Simulation summary

## Cu3Au-type Pt3Mn
TM results
electronic DOS in a window of about ±0.4 eV centered on the Fermi energy: 0.786 states/eV per atom
spin polarisation near the Fermi level: 27.07 %
maximum local spin moment: 3.834 Bohr magnetons
expt.: ordered moment = 3.6 μB (Cu3Au type, for Mn, 77 K, atomically ordered)

## ZnAu4Sr2Si3 (C222, no. 21), Sn_Si center (5-fold site), 1 in 9
r2SCAN+SOC results
electronic DOS in a window of about ±0.4 eV centered on the Fermi energy: 0.363 states/eV per atom

## Sn4Cu3MgCa2 (C222, no. 21)
optPBE-vdW results
electronic DOS in a window of about ±0.4 eV centered on the Fermi energy: 0.372 states/eV per atom

## Pt6ZnSb (Fm-3m), neutral Pt vacancy, 32-atom cell
PBEsol results
electronic DOS in a window of about ±0.4 eV centered on the Fermi energy: 0.534 states/eV per atom